crystal  case  theory  remark  surface stress f along the 8.37 Å cell axis (f > 0 for tension) [N/m]  surface stress σ_s perpendicular to the 8.37 Å cell vector (negative if compressive) [N/m]  absolute in-plane shear surface stress parallel to the 8.37 Å cell edge [N/m]
cubic MgO (210) slab model (rock salt, Fm-3m, 16 cation layers, no substrate)  2×1 supercell, 2 HF adsorbed on each surface per 39 Å² cell  r2SCAN+rVV10  not checked against measurements  0.84  -0.12  0.00